Computed values

With DFT-r2SCAN, we obtain for a (321) slab of Ge4Ru4Sr3 [I-43m] a surface energy σ of 1.3 J/m².

With r2SCAN+rVV10, we obtain for a (20-1) slab of Nb2PtTe6 [C2/m] a surface energy σ of 0.2 J/m².

Calculations on a (201) slab of Bi3Sc4Te [Cmmm] with DFT-r2SCAN yield a surface energy σ of 0.5 J/m².

With r2SCAN+rVV10, we obtain for a (010) slab of Al2GaP3 [Cc] a surface energy σ of 1.1 J/m².

With r2SCAN+rVV10, we obtain for a (114) slab of CsI2 [I4/mmm] a surface energy σ of 0.2 J/m².

With r2SCAN+rVV10, we obtain for a (100) slab of Mg2O5Te [C2/c] a surface energy σ of 1.3 J/m².

With r2SCAN+rVV10, we obtain for a (20-1) slab of η2-AlCu a surface energy σ of 1.7 J/m².

With DFT-r2SCAN, we obtain for a (01-12) slab of As2Ba3Pd [R-3m] a surface energy σ of 0.5 J/m².

With DFT-r2SCAN, we obtain for a (116) slab of AlPt4Zn3 [I4/mmm] a surface energy σ of 1.5 J/m².

Calculations on a (100) slab of gamma-Ca2O4Si with DFT-r2SCAN yield a surface energy σ of 1.1 J/m².

With r2SCAN+rVV10, we obtain for a (110) slab of HO7P2Tl [P2_1/c] a surface energy σ of 0.6 J/m².

With r2SCAN+rVV10, we obtain for a (12-32) slab of B6P [R-3m] (remark: may be polar) a surface energy σ of 3.3 J/m².

Calculations on a (010) slab of Al7BiO48Si16 [P1] with r2SCAN+rVV10 yield a surface energy σ of 0.1 J/m².

With DFT-r2SCAN, we obtain for the (001) surface of Nb6GaC4 [Cmcm] a surface energy σ of 2.3 J/m².

With r2SCAN+D4, we obtain for the (11-20) surface of Ge3TeSe2 [P3m1] a surface energy σ of 0.4 J/m².

Calculations on a (311) slab of AuCo2Te4 [Fd-3m] (without spin polarization) with r2SCAN+rVV10 yield a surface energy σ of 0.8 J/m².

With r2SCAN+rVV10, we obtain for a (20-1) slab of GaIn7Se20 [Cm] (remark: perhaps lowered by a distortion) a surface energy σ of 0.2 J/m².

Calculations on the (121) surface of NdAg6Zn6 [Immm] with DFT-r2SCAN yield a surface energy σ of 1.1 J/m².

With r2SCAN+rVV10, we obtain for the (0001) surface of beta-MgCl2 [P-3m1] a surface energy σ of 0.1 J/m².

With DFT-PBEsol, we obtain for a (001) slab of Ru5Si3 [Pbam] a surface energy σ of 2.4 J/m².

With DFT-r2SCAN, we obtain for a (112) slab of AgAsCu2S4 [I-42m] (remark: may be polar) a surface energy σ of 0.4 J/m².

With r2SCAN+rVV10, we obtain for a (11-23) slab of BiSbSiZn [R3m] (remark: perhaps lowered by a distortion) a surface energy σ of 0.5 J/m².

Calculations on a (010) slab of Al2BaO8Ti2 [C2/c] with DFT-r2SCAN yield a surface energy σ of 1.1 J/m².

Calculations on a (110) slab of BeHgP4Si2 [I-4] with DFT-r2SCAN yield a surface energy σ of 0.9 J/m².

With DFT-r2SCAN, we obtain for the (10-11) surface of SrZrTeO6 [P312] (remark: may be polar) a surface energy σ of 1.0 J/m².

With DFT-r2SCAN, we obtain for a (31-2) slab of AlGeMn6 [C2/m] a surface energy σ of 1.4 J/m².

Calculations on a (10-17) slab of PSc2Te [R-3m] with DFT-r2SCAN yield a surface energy σ of 0.8 J/m².

With DFT-PBEsol, we obtain for the (100) surface of Nd3B2N4 [Immm] a surface energy σ of 1.5 J/m².

With r2SCAN+rVV10, we obtain for a (114) slab of Ru2YZr [P4/mmm] a surface energy σ of 2.4 J/m².

With r2SCAN+rVV10, we obtain for a (20-21) slab of NTa2 [P-31m] a surface energy σ of 3.3 J/m².

With r2SCAN+rVV10, we obtain for a (100) slab of As2Ga3LiTe2 [P-4m2] (remark: may be polar) a surface energy σ of 0.7 J/m².

With DFT-r2SCAN, we obtain for a (311) slab of Cu2Pt5Y3 [P4/mbm] a surface energy σ of 1.4 J/m².